A (100) slab of Ca4PbTe5 (I4/mmm, no. 139) (slab thickness = 4.5 Å) was studied in r²SCAN, where its CBM depth below vacuum equals 2.9 eV.
The (110) surface of SrPdTe (I41md) (4.7 Å film) was studied in GGA-PBEsol, where its CBM depth below vacuum equals 3.3 eV.
Within r2SCAN+D3(BJ), a sheet of Ca2CdI6 (C2/m) (2 layers) is found to have a CBM depth below vacuum of 3.7 eV.
Within GGA-PBEsol, the (100) surface of RbLiCl2 (Cmcm) (4.1 Å film) is found to have a CBM depth below vacuum of 1.8 eV.
A (001) slab of CdAs2 (cadmium diarsenide) (P4_12_12, no. 92) (slab thickness = 20.6 Å) was studied in GGA-PBEsol, where its CBM depth below vacuum equals 3.7 eV.
Within DFT-LDA, a (100) slab of CaPbO3 (calcium metaplumbate) (Pnma, no. 62) (slab thickness = 8.9 Å) is found to have a CBM depth below vacuum of 5.6 eV.
A (100) slab of Zr2PtSi2 (P4/mbm, no. 127) (slab thickness = 6.3 Å) was studied in HISS+SOC, where its CBM depth below vacuum equals 3.7 eV.
The (11-20) surface of Mg2HgZn2Se5 (R3m) (6.2 Å film) was studied in r²SCAN, where its CBM depth below vacuum equals 3.8 eV.
A (100) slab of CdHg2S3 (Imm2, no. 44) (slab thickness = 4.1 Å) was studied in GGA-PBEsol, where its CBM depth below vacuum equals 4.2 eV.
Within mBEEF, a free-standing 2D crystal of Mo4Se7S (R3m, no. 160) (2-layer-thick film) (remark: doubtful) is found to have a CBM depth below vacuum of 4.0 eV.
Within HISS, a (101) slab of Cd2GeSe4 (I-42m, no. 121) (slab thickness = 21.0 Å) is found to have a CBM depth below vacuum of 4.1 eV.
Within r2SCAN+D3(BJ), a (11-20) slab of ZnGaAsS (R3m, no. 160) (slab thickness = 9.8 Å) is found to have a CBM depth below vacuum of 3.7 eV.
The (0001) surface of hexagonal LaH3O3 (P63/m) (5.7 Å film) was studied in r2SCAN+D3(BJ)+SOC, where its CBM depth below vacuum equals 1.0 eV.
The (11-20) surface of SrRhO6I (P312) (10.4 Å film) was studied in HISS+SOC, where its CBM depth below vacuum equals 4.2 eV.
A (110) slab of MgCuP (F-43m, no. 216) (slab thickness = 6.1 Å) was studied in DFT-LDA, where its CBM depth below vacuum equals 4.1 eV.
A (10-10) film of Rb2O (about 14 Å thick) was studied in r²SCAN, where its CBM depth below vacuum equals 1.2 eV.
A (010) slab of CdZn3Se2Te2 (Cm, no. 8) (slab thickness = 4.2 Å) was studied in r2SCAN+D3(BJ), where its CBM depth below vacuum equals 3.0 eV.
A (11-20) slab of CsNaCd2Sb2 (P-3m1, no. 164) (slab thickness = 7.3 Å) was studied in HSE (remark: doubtful: this k-mesh is coarse for a metal), where its CBM depth below vacuum equals 3.3 eV.
The (010) surface of Ga5PAs3Sb (Imm2) (4.0 Å film) was studied in HSE, where its CBM depth below vacuum equals 3.5 eV.
The (100) surface of AgBO2 (C2/c) (8.7 Å film) was studied in TASK, where its CBM depth below vacuum equals 3.7 eV.
Within HSE, a (11-20) slab of NaLiO2 (P6_3/mmc, no. 194) (slab thickness = 8.2 Å) is found to have a CBM depth below vacuum of 1.0 eV.
Within HISS, a (10-10) slab of BaPdO3 (P6_3mc, no. 186) (slab thickness = 4.9 Å) is found to have a CBM depth below vacuum of 1.4 eV.
Within DFT-LDA, a (101) slab of RbSrCl2Br (P4/mbm, no. 127) (slab thickness = 4.7 Å) is found to have a CBM depth below vacuum of 3.1 eV.
Within sX-LDA, a free-standing 2D crystal of Hf3Zr2S4Se6 (Cm, no. 8) (1 layer thick) (remark: doubtful) is found to have a CBM depth below vacuum of 5.4 eV.
Within vdW-DF-cx, a (10-10) slab of YSeF (yttrium fluoroselenide) (P6_3/mmc, no. 194) (slab thickness = 10.5 Å) is found to have a CBM depth below vacuum of 4.1 eV.
A (100) slab of CsLiCdTe2 (I-4m2, no. 119) (slab thickness = 4.6 Å) was studied in HSE, where its CBM depth below vacuum equals 2.3 eV.
Within MS-PBEl, the (010) surface of GaAl3N2P2 (Cm) (6.9 Å film) is found to have a CBM depth below vacuum of 3.4 eV.
Within r2SCAN+rVV10, a (11-20) slab of KIrF6 (potassium hexafluoroiridate(V)) (R-3m, no. 166) (slab thickness = 11.4 Å) is found to have a CBM depth below vacuum of 7.2 eV.
Within HISS, a (100) slab of FrLiMgTe2 (I-4m2, no. 119) (slab thickness = 11.5 Å) (remark: doubtful: the cells may differ in a second way, such as a distortion that only some of them made, so their differences needn't come from the stated change) is found to have a CBM depth below vacuum of 2.7 eV.
Within r²SCAN, a (100) slab of CdHgOSe (Pca2_1, no. 29) (slab thickness = 13.4 Å) is found to have a CBM depth below vacuum of 5.1 eV.
A (11-20) slab of Cd4Se3Te (R3m, no. 160) (slab thickness = 8.7 Å) was studied in r²SCAN, where its CBM depth below vacuum equals 4.1 eV.
Within HSE, the (001) surface of aragonite CaCO3 (Pnma) (7.9 Å film) is found to have a CBM depth below vacuum of 0.7 eV.